When Sr₃SmRhO₆ [R3̄c] is calculated with r²SCAN, the electron mass (in the ab plane) is 5.2 m_e and the electron mass (along c) is 2.9 m_e. When Mn3F10 [P-1] is calculated with r2SCAN+U, the electron mass (at 19° from c) is 2.5 m_e and the electron mass (along a) is 8.5 m_e. When C11H14N2OS [P-1] is calculated with r2SCAN+rVV10, the electron mass (at 9° from [1−10]) is 2.0 m_e, the electron mass (at 8° from [110]) is 9.1 m_e and the electron mass (at 5° from the normal to the ab plane) is 32 m_e. When Sr₂Hf₃S₈ [C2/m] is calculated with r2SCAN+rVV10, the electron mass (along b) is 0.44 m_e, the electron mass (at 3° from c) is 1.2 m_e and the electron mass (at 3° from the normal to the bc plane) is 1.5 m_e. We ran r2SCAN+U on BaFeSn₂F₈ [P1̄] and found that its electron mass (at 20° from the normal to the ac plane) is 0.73 m_e, its electron mass (at 14° from [1−11]) is 0.85 m_e and its electron mass (at 18° from [10−1]) is 4.4 m_e. We ran r2SCAN+rVV10 on C₃H₆N₄O₃ [C2/c] and found that its electron mass (along b) is 4.0 m_e, its electron mass (at 11° from the normal to the bc plane) is 5.4 m_e and its electron mass (at 11° from c) is 15 m_e. When Li₂TlCrBr₆ [R3] is calculated with r2SCAN+U+rVV10, the electron mass (in the ab plane) is 2.1 m_e and the electron mass (along c) is 3.0 m_e. When Ti₃VO₈ [C222] is calculated with r2SCAN+U, the electron mass (along c) is 3.3 m_e, the electron mass (along b) is 6.8 m_e and the electron mass (along a) is 18 m_e. We ran r2SCAN+rVV10 on BiSbSeBr [R3̄m] and found that its electron mass (in the ab plane) is 0.20 m_e and its electron mass (along c) is 0.68 m_e. When Li₃Mg₅PbBi₃ [R3m] is calculated with r2SCAN+rVV10, the electron mass (in the ab plane) is 0.28 m_e and the electron mass (along c) is 0.27 m_e. When Sr₂CrMoO₆ [P2₁/c] is calculated with r2SCAN+U, the electron mass (along b) is 0.51 m_e, the electron mass (along a) is 0.56 m_e and the electron mass (normal to the ab plane) is 30 m_e. We ran r2SCAN+rVV10 on Na₂TlYBr₆ [R3] and found that its electron mass (in the ab plane) is 2.8 m_e and its electron mass (along c) is 3.5 m_e. When CrZrSnO6 [P42nm] is calculated with r2SCAN+U, the electron mass (in the ab plane) is 6.9 m_e and the electron mass (along c) is 42 m_e. When (NO)(SO3Cl) [P21/c] is calculated with r2SCAN+rVV10, the electron mass (at 2° from c) is 6.9 m_e and the electron mass (along b) is 32 m_e. When InCr₅S₈ [P1] is calculated with r²SCAN, the electron mass (at 7° from a) is 0.35 m_e, the electron mass (at 12° from the normal to the ac plane) is 3.2 m_e and the electron mass (at 14° from c) is 8.9 m_e. When KScS₂ [R3̄m] is calculated with r²SCAN, the electron mass (in the ab plane) is 0.66 m_e and the electron mass (along c) is 1.1 m_e.